{"compound": "4H-SiC", "space_group": "P63mc", "system": "S on C's site next to vanadium (V, which isn't a vacancy) on Si's site, 4H polytype, charge 0, spin 3/2, on the quasi-cubic site of C and the quasi-cubic site of Si, about Cs symmetry, nucleus: V with 4 C at 2.02 to 2.49 Å and 1 S at 2.30 Å, part of the defect and with the most spin", "method": "HSE06", "remark": "not checked against measurements; the sign means little, as η is near 1", "CQ(⁵¹V) [MHz]": 7.77, "η": 0.99}